First-principles data

Within HSE06, Zr on Si's site in alpha-quartz SiO2 in P3221 (charge -1, spin 1/2, about C2 symmetry, nucleus: Si with 4 O at 1.60 to 1.62 Å, 4.96 Å from the atom with the most spin, mean of 2 alike) (remark: a lower, rearranged state exists; the isotropic part lacks core polarization) is found to have a smallest-magnitude principal value of the ²⁹Si hyperfine tensor of -4.71 MHz, an intermediate-magnitude principal value of the ²⁹Si hyperfine tensor of -4.83 MHz and a ²⁹Si A-tensor eigenvalue of greatest magnitude of -5.43 MHz.
An O atom (bonded to 1 In, 2 Ga and 1 Zn; 3.16 Å from the defect) at an O vacancy (charge 0; the missing O was bonded to 2 In and 1 Ga; nearest metals Ga at 1.7 Å, In at 1.9 Å, In at 2.7 Å, In at 3.5 Å and In at 3.6 Å) in amorphous InGaZnO4 was studied in HSE06 on r2SCAN geometries (remark: such values missed their lab check; a learned potential made the glass), where its ¹⁷O quadrupole coupling constant (C_Q) equals 4.30 MHz.
Within optB88-vdW//rev-vdW-DF2, the N-transfer step from adsorbed NBN to the Ru(0001) surface, NBN* → BN* + N* (remark: the same calculation in rev-vdW-DF2 missed its lab check) is found to have an E<sub>TS</sub> − E<sub>IS</sub>, with the adsorbed reactant as initial state of 1.19 eV.